Computed values

r2SCAN+U run on orthoferrite YbFeO3 (Pnma, no. 62) finished: pressure coefficient of the band gap dE_g/dP = 1.6 meV/GPa, calculated V(dE_g/dV) = -0.31 eV, calculated logarithmic volume derivative of the minimum direct bandgap = -0.31 eV, d(log moment)/d(log volume) = 0.10, bulk modulus = 194 GPa
r²SCAN run on WCr (Pm-3m, no. 221) finished: free-carrier plasma energy without interband screening = 5.12 eV, lowest plasmon energy = 12.37 eV, total solar absorptance of an opaque surface = 37 %, luminous transmittance of a 10 nm thick film = 14 %, average interband ε₂ between 800 and 2500 nm = 51
r2SCAN+rVV10 run on KNbOBr2Cl2 (C2, no. 5) finished: Br 4p orbital occupancy per atom = 5.4, occupied Br 4p band centre relative to the VBM = -1.15 eV, Cl 3p orbital occupancy per atom = 5.4, occupied Cl 3p band centre relative to the VBM = -1.83 eV
r2SCAN+rVV10 run on Mg(CH2N5)2·4H2O (P-1, no. 2) finished: shortest O–H bond length = 0.97 Å, shortest N–H bond length = 1.02 Å, closest N–N contact distance = 1.30 Å, shortest C–N bond length = 1.33 Å, shortest Mg–O bond length = 2.05 Å
r²SCAN run on Sc6MgAl5 (Cmmm, no. 65) finished: formation energy from the elements = -0.42 eV per atom
r²SCAN run on Cu3N (Pm-3m) finished: average volume of copper atoms by Bader partitioning = 15.1 Å3, average volume of nitrogen atoms by Bader partitioning = 9.1 Å3
r²SCAN run on YMgCuAu (F-43m, no. 216) finished: average volume of yttrium atoms by Bader partitioning = 15.0 Å3, average volume of magnesium atoms by Bader partitioning = 6.6 Å3, average volume of copper atoms by Bader partitioning = 23.3 Å3, average volume of gold atoms by Bader partitioning = 32.7 Å3
r2SCAN+rVV10 run on Ta4CTe8 (Pbam, no. 55) finished: Ta 5d PDOS at E_F (states/eV/Ta atom) = 0.52, C 2p PDOS at E_F (states/eV/C atom) = 0.066, Te 5s PDOS at E_F (states/eV/Te atom) = 0.007, Te 5p PDOS at E_F (states/eV/Te atom) = 0.25